Calculated properties

[PET-MAD-S 1.6 (machine-learned potential)] triclinic Zn6S2Te3Se (P1): formation energy = -0.75 eV/atom
[HSE] orthorhombic Hf2SnN4 (Cmcm): formation energy = -0.97 eV/atom
[r²SCAN] MgCuAs (P3m1): formation energy = -0.40 eV/atom
[r²SCAN] Ta2NbGaN (Cmc21): formation energy = -0.75 eV/atom
[SevenNet-l3i5 (machine-learned potential)] tetragonal Ti3MnFe2 (P4/mmm): formation energy = -0.47 eV/atom
[GGA-PBEsol] cubic ordered Mg2Si0.5Ge0.5O4 (F-43m): formation energy = -2.63 eV/atom
[PET-OMat-S+D3(BJ) (machine-learned potential)] rhombohedral Sr2SeBr2 (R-3m): formation energy = -2.28 eV/atom
[rev-vdW-DF2] monoclinic InGa2Te2Se (Cm), 2D form, 1L: formation energy = -0.30 eV/atom